Simulation summary

cyclo-C(CH₃)(O)CHCHCHCH adsorbed on Ru(0001); optB88-vdW//rev-vdW-DF2 (remark: the same calculation in rev-vdW-DF2 missed its lab check); E_form (ref. CH₄(g), H₂O(g), H₂(g)): 4.85 eV
an interstitial N2 molecule in amorphous InGaZnO4 (cooled at 3 K/ps), at a site beside a void where it rests at charge 0 as an N2 molecule, with N bonded to no metal, and N bonded to no metal, Fermi level at the conduction band minimum, against N2 gas; DD-PBE0 (remark: a learned potential made the glass; not checked against measurements; without dispersion; one site in one model); ΔEf (charge 0): 1.51 eV
MoCl₂ on Mo(110); optB88-vdW//rev-vdW-DF2 (remark: the same calculation in rev-vdW-DF2 missed its lab check); formation energy E_f with respect to solid molybdenum and gaseous HCl and H₂: -3.10 eV
Rh(CF₃C(O)CC(CF₃)O) on the Rh(111) surface; r2SCAN+rVV10//rev-vdW-DF2 (remark: the same calculation in rev-vdW-DF2 missed its lab check; the slab's lower magnetic state isn't used); E_f [Rh(s)/H₂O(g)/CH₄(g)/HF(g)/H₂(g) references]: 10.55 eV